Calculated properties

With DFT-PBEsol, we obtain for a HfMoN2(11-20) slab [#187] (7.4 Å film) a mean distance to the nearest neighbour of 2.092 Å, a distance between the film's outermost nuclei of 6.029 Å and a shortest distance between two atoms of 2.016 Å.